According to DD-RSH-CAM, Pb on the Zr site in HZO (P21) (atomically ordered alloy) (remark: this charge state isn't settled) has a distance from the Pb atom to its nearest neighbour, O (charge +2) of 2.05 Å, a displacement of the Pb atom from the lattice site (charge +2) of 0.15 Å, a distance from the Pb atom to its nearest neighbour, O (charge 0) of 2.07 Å, a displacement of the Pb atom from the lattice site (charge 0) of 0.05 Å, a distance from the Pb atom to its nearest neighbour, O (charge -2) of 2.25 Å and a displacement of the Pb atom from the lattice site (charge -2) of 0.12 Å.
According to r²SCAN, Pb on the Ti site in rhombohedral BTO (remark: this charge state isn't settled) has a distance from the Pb atom to its nearest neighbour, O (charge +1) of 2.12 Å and a displacement of the Pb atom from the lattice site (charge +1) of 0.11 Å.
According to HSE06, Pb on Zr's site in monoclinic ZrO2 (P21/c) has a distance from the Pb atom to its nearest neighbour, O (charge 0) of 2.11 Å, a displacement of the Pb atom from the lattice site (charge 0) of 0.04 Å, a distance from the Pb atom to its nearest neighbour, O (charge -2) of 2.26 Å and a displacement of the Pb atom from the lattice site (charge -2) of 0.11 Å.